DFT results

We ran DD-PBE0 on HSE06 geometries on a substitutional Tc impurity at the Hf site in monoclinic HfO$_{2}$ (charge +2, spin 1/2, about C1 symmetry, nucleus: Tc with 7 O at 1.82 to 2.27 Å, part of the defect and with the most spin) (remark: not checked against measurements) and found that its quadrupole coupling eQVzz/h of ⁹⁹Tc is 62.7 MHz.
We ran PBEsol on HSE06 geometries on a substitutional Tc impurity at the Al site in alpha-Al$_{2}$O$_{3}$ (charge -1, spin 1/2, about C3 symmetry, nucleus: Tc with 6 O at 2.07 to 2.10 Å, part of the defect and with the most spin) (remark: not checked against measurements) and found that its quadrupole coupling eQVzz/h of ⁹⁹Tc is -49.7 MHz.
When a substitutional Tc impurity at the Zr site in monoclinic ZrO$_{2}$ (P2$_{1}$/c, No. 14) (charge +1, spin 1, about C1 symmetry, nucleus: Tc with 7 O at 1.92 to 2.17 Å, part of the defect and with the most spin) is calculated with PBEsol on HSE06 geometries (remark: not checked against measurements), the quadrupole coupling eQVzz/h of ⁹⁹Tc is -26.6 MHz.